HSE run on SnIn2Br2I2 [No. 12] finished: calculated lowest direct band-gap energy E_dir = 2.067 eV